First-principles data

## InSc₂BN₄ (Cm)
DFT-PBEsol results
remark: without LO-TO splitting
highest optical phonon frequency at Γ: 1022 cm-1

## Li2GeMoS6 (R-3)
PET-MAD-S 1.6 (machine-learned potential) results
remark: without LO-TO splitting
highest optical phonon frequency at Γ: 390 cm-1

## CdInAlO₄ (R3m)
DFT-PBEsol results
remark: without LO-TO splitting
highest optical phonon frequency at Γ: 672 cm-1

## CoNiF₄ (Cmmm)
MACE-MPA-0 (machine-learned potential) results
remark: without LO-TO splitting
highest optical phonon frequency at Γ: 447 cm-1